{"formula": "vacant O site near the interface of orthorhombic-phase Hf0.5Zr0.5O2(100) on amorphous SiO2", "case": "interface 2, depth 3.3 Å into a-SiO2, 2 silicon neighbors", "xc": "r2SCAN", "remark": "one site in one model; shallow levels aren't counted", "preferred charge state with EF at the top of the valence band of orthorhombic Hf0.5Zr0.5O2 [e]": 2, "lowest-energy charge state with the Fermi level at the conduction-band minimum of orthorhombic Hf0.5Zr0.5O2 [e]": 0.00}